{"compound": "CH₃CH₂CH₂C* → CH₃CH₂CHC* + H* on the Si-terminated NbSi₂(10-12) surface", "method": "r2SCAN+rVV10//rev-vdW-DF2", "remark": "the same calculation in rev-vdW-DF2 missed its lab check", "energy barrier for the surface reaction from the adsorbed initial state [eV]": 0.87}
{"compound": "loss of one O atom from adsorbed MoO₂ to the Mo(111) surface, leaving MoO* and O*", "method": "r2SCAN+rVV10//rev-vdW-DF2", "remark": "the same calculation in rev-vdW-DF2 missed its lab check", "energy barrier for the surface reaction from the adsorbed initial state [eV]": 1.25}
{"compound": "loss of one H atom from adsorbed CH₂CN to the Cu(111) surface, leaving CHCN* and H*", "method": "optB88-vdW//rev-vdW-DF2", "remark": "the same calculation in rev-vdW-DF2 missed its lab check", "energy barrier for the surface reaction from the adsorbed initial state [eV]": 1.54}
{"compound": "B2* → 2 B* on Ru(10-15)", "method": "optB88-vdW//rev-vdW-DF2", "remark": "the same calculation in rev-vdW-DF2 missed its lab check", "energy barrier for the surface reaction from the adsorbed initial state [eV]": 0.48}
{"compound": "reaction SiF* → F* + Si* on Si-terminated hexagonal MoSi2(10-11)", "method": "optB88-vdW//rev-vdW-DF2", "remark": "the same calculation in rev-vdW-DF2 missed its lab check", "energy barrier for the surface reaction from the adsorbed initial state [eV]": 1.01}
{"compound": "WBr* dissociation to W* and Br* on the W(110) surface", "method": "RPBE//rev-vdW-DF2", "energy barrier for the surface reaction from the adsorbed initial state [eV]": 0.54}
{"compound": "HCOOH* → HCO* + OH* on CH₂CHCH₂/Rh(111) (CH₂CHCH₂ precoverage = 3.0 nm⁻²)", "system": "1.01 nm² cell", "method": "rev-vdW-DF2", "remark": "this method missed its lab check on clean surfaces' barriers", "energy barrier for the surface reaction from the adsorbed initial state [eV]": 0.24, "reverse activation energy relative to the separately adsorbed products [eV]": 0.48, "transition-state destabilisation relative to the clean surface, both energies referenced to the gas (positive = less stable) [eV]": -0.07}
{"compound": "reaction Co(Me-amd)* → Co* + Me-amd* on Al/Co-terminated CoAl(110)", "system": "Me-amd: N,N'-dimethylacetamidinate", "method": "RPBE//rev-vdW-DF2", "remark": "may include the slab's own magnetism; the program warned about an electronic state", "energy barrier for the surface reaction from the adsorbed initial state [eV]": 0.13}
{"compound": "formation of MoF₃* and F* from MoF₄* on the Mo/N-terminated β-Mo₂N(001) slab", "method": "r2SCAN+rVV10//rev-vdW-DF2", "remark": "the same calculation in rev-vdW-DF2 missed its lab check; may include the slab's own magnetism", "energy barrier for the surface reaction from the adsorbed initial state [eV]": 1.11}
{"compound": "the reaction SiH2OH* → SiHOH* + H* on Ru/Si-terminated CsCl-type RuSi(110)", "method": "rev-vdW-DF2", "remark": "this method missed its lab check", "energy barrier for the surface reaction from the adsorbed initial state [eV]": 0.51}
{"compound": "loss of one H atom from adsorbed CCHCHCHCHC to the Ir(111) surface, leaving CCHCHCHCC* and H*", "method": "r2SCAN+rVV10//rev-vdW-DF2", "remark": "the same calculation in rev-vdW-DF2 missed its lab check", "energy barrier for the surface reaction from the adsorbed initial state [eV]": 1.74}
{"compound": "reaction cyclo[CH(SiCl₂)CHCHCHCH]* → (Cp)* + SiCl₂* on Si-terminated Mo₃Si(110)", "method": "r2SCAN+rVV10//rev-vdW-DF2", "remark": "the same calculation in rev-vdW-DF2 missed its lab check; the barrier may be far too high, as the path may not begin at the reactant's lowest pose", "energy barrier for the surface reaction from the adsorbed initial state [eV]": 1.11}